* polar Pca2₁ phase of HfO<sub>2</sub> with 6.25 cat.% Sr and 12.5 cat.% Nb, no applied stress, Hf<sub>26</sub>Nb<sub>4</sub>Sr<sub>2</sub>O<sub>64</sub> quasirandom supercell (one configuration), homogeneous reversal via polar-spacer layer interchange: r2SCAN (remark: not checked against measurements) ferroelectric switching barrier 29.6 meV per formula unit, energy of the polarization-reversed state with respect to the starting state, for a fixed dopant arrangement 5.4 meV per formula unit, switched charge density along c divided by two (P<sub>s</sub>) 48.5 μC/cm2
* Si(111)(2×2) + 2.6 Cl/nm², adsorbed on the bare adatom–rest-atom surface, reaction 1/2 Cl2(g) → Cl(surface), lateral cell area of 1.53 nm²: r2SCAN+rVV10 (remark: this method missed its lab check on metals; a rebuilt layer, which a real surface needn't reach) avg. reaction energy, zero to current coverage -2.90 eV, mean reaction energy between 1.3 nm⁻² and this coverage -3.01 eV
* intermediate of the gas-phase ligand exchange MgCp2 + Al(CH3)3 → Mg(CH3)Cp + Al(CH3)2Cp, total spin 0, having both the existing and the new bonds: ωB97X-D3(BJ) ΔS(298 K, 1 bar) relative to separated reactants -175.8 J/(mol K), Mg···C separation in the additional bonding contact between the reactants 2.52 Å, Mayer bond index of the additional Mg–C bond joining the two reactants 0.28, sum of Hirshfeld charges on the atoms of the first reactant 0.09 e
* hexagonal La<sub>2</sub>O<sub>3</sub> (#164), Cu replacing La: r2SCAN with HSE06 band edges (remark: less sure for a partly filled d or f shell; r2SCAN misplaces the host's 4f levels; the host's gap may be too narrow; this method missed its lab check) (−1/−2) level relative to the valence band maximum 2.46 eV, (−1/−2) level's depth below the conduction band minimum 2.83 eV
* amorphous Ga2O3, O atom (bonded to 3 Ga at 1.84 to 1.94 Å) (the highest in coupling of 3 such), defect-free, quenched sample 7: r2SCAN with semicore states (remark: such values missed their lab check; a learned potential made the glass) nuclear quadrupole coupling constant C_Q of ¹⁷O 6.95 MHz
* amorphous In-Ga oxide (In:Ga = 2:1), O atom (bonded to 3 In and 1 Ga; 3.56 Å from the defect) at an O vacancy (charge 0; the missing O was bonded to 4 In; nearest metals In at 1.8 Å, In at 2.1 Å, In at 2.3 Å, In at 2.7 Å and Ga at 3.7 Å): r2SCAN (remark: such values missed their lab check; a learned potential made the glass) nuclear quadrupole coupling constant C_Q of ¹⁷O -2.54 MHz, η<sub>Q</sub> 0.28
* aqueous cleavage of the Si-Si bond of SiH(OSiH3)2-SiH3 (a cluster model of silicon's native oxide) by water (helped by NH3), 1 M etchant, 3 more waters treated explicitly, associative channel, distinct from the lowest-lying path found: PBE0-D3(BJ)/SMD//B3LYP-D4 (remark: this method missed its lab check) activation free energy at 25 °C (largest rise from the reactants or any earlier minimum) 52.5 kJ/mol
* bare Ge(100), with buckled dimers (p(2×2)), reaction SiH3(NiPr2) → SiH3* + NiPr2* (dissociative adsorption), 1.28 nm² slab cell: r2SCAN+rVV10 (remark: not checked against measurements) adsorption energy of the reactant before it reacts (negative values mean binding) -0.96 eV, reaction energy relative to the separated reactants -1.09 eV, energy of the product at the best site found, relative to the separated reactants -1.54 eV
* CH<sub>3</sub>CCH<sub>2</sub> adsorbate on Ni<sub>2</sub>Al<sub>3</sub>(10-11), Al-terminated: r2SCAN+rVV10//rev-vdW-DF2 (remark: the same calculation in rev-vdW-DF2 missed its lab check) E<sub>form</sub> using CH<sub>4</sub> gas and H<sub>2</sub> gas as references 2.34 eV
* amorphous In-Ga-Zn oxide (In:Ga:Zn = 4:1:1), O atom (bonded to 3 In and 1 Zn at 1.97 to 2.17 Å), defect-free, quenched sample 6: LAK on r2SCAN geometries (remark: such values missed their lab check; a learned potential made the glass) nuclear quadrupole coupling constant C_Q of ¹⁷O 1.93 MHz
* α-cristobalite SiO<sub>2</sub>(101) with a single-silanol density of 4.9 nm⁻², band of the Si-O stretch of O bonded to Hf and Si (mixed with the Hf-O stretch of O bonded to Hf and Si; one mode per cell) at the reacting site before the step O-HfCl3* + H2O2 → O-HfCl2(OOH)* + HCl (earlier: HfCl4 binds at O-H and loses Cl as HCl), lateral cell size 1.6 nm²: HSE06-D3(BJ) (remark: such values missed their lab check in r2SCAN+rVV10) harmonic wavenumber 1039 1/cm
* model-3 Si dangling bond (back-bonds: 2 Si, 1 O) near SiO<sub>2</sub> on Si(001), 0.7 Å into the Si from interface 2, total charge 0, reaction: Si-H + H′2 → Si-H′ + HH′: r2SCAN+rVV10 (remark: one path at one site in one model; the same calculation in HSE06 missed its lab check) barrier for the forward reaction 1.46 eV